crystal; space group; system; method; remark; result
Li2CrO4; R-3; electrons; HSE06+SOC; The electrons are so heavy that they may hop rather than move in bands, which the calculation assumes; "thermoelectric power (TEP) at 900 K with doping of 1e+18 per cubic centimetre -886 uV/K; thermoelectric power (TEP) at 900 K with doping of 1e+19 per cubic centimetre -687 uV/K; thermoelectric power (TEP) at 900 K with doping of 1e+20 per cubic centimetre -489 uV/K; thermoelectric power (TEP) at 900 K with doping of 1e+21 per cubic centimetre -290 uV/K"
monoclinic samarium metaborate; #15; electrons; r²SCAN+SOC; -; "thermoelectric power (TEP) at 900 K with doping of 1e+18 per cubic centimetre -798 uV/K; thermoelectric power (TEP) at 900 K with doping of 1e+19 per cubic centimetre -599 uV/K; thermoelectric power (TEP) at 900 K with doping of 1e+20 per cubic centimetre -401 uV/K; thermoelectric power (TEP) at 900 K with doping of 1e+21 per cubic centimetre -202 uV/K"
Li2CdGeO4; Pmn21; electrons; r²SCAN+SOC; -; "thermoelectric power (TEP) at 900 K with doping of 1e+18 per cubic centimetre -510 uV/K; thermoelectric power (TEP) at 900 K with doping of 1e+19 per cubic centimetre -314 uV/K; thermoelectric power (TEP) at 900 K with doping of 1e+20 per cubic centimetre -137 uV/K"
monoclinic BeHgTe2; #8; holes; r²SCAN+SOC; The undoped crystal's own electrons and holes change the coefficient by 10 μV/K or more up to 10¹⁸ per cm³ at 900 K, and the second set's often at heavier doping and lower temperature too. Those values hang on the gap, and on giving electrons and holes the same relaxation time. r2SCAN usually makes a gap too narrow. HSE06 gives these bands a gap of 1.37 eV; "thermoelectric power (TEP) at 900 K with doping of 1e+18 per cubic centimetre 533 uV/K; thermoelectric power (TEP) at 900 K with doping of 1e+19 per cubic centimetre 364 uV/K; thermoelectric power (TEP) at 900 K with doping of 1e+20 per cubic centimetre 195 uV/K; thermoelectric power (TEP) at 900 K with doping of 1e+21 per cubic centimetre 79 uV/K"